PrSi (Pnma): theory against experiment

### Resistivity at 300 K
| source | value | notes |
|---|---|---|
| r²SCAN | 48 μΩ cm | calculated |
| expt. | 102 μΩ cm | 293 K |

### Density
| source | value | notes |
|---|---|---|
| r²SCAN | 5.66 g/cm³ | calculated |
| expt. | 5.84 g/cm³ | FeB type, X-ray density |
| expt. | 5.837 g/cm³ | X-ray |